{"compound": "Al at the Σ7 (321)[-111] symmetric tilt grain boundary in bcc Mo", "system": "substituting for Mo, 2.69 solute atoms per nm²", "method": "r²SCAN", "closest Al-Mo approach [Å]": 2.54, "net Bader charge of the Al solute atom [e]": 1.17, "grain boundary expansion relative to the clean boundary, measured along the boundary normal [Å]": -0.08}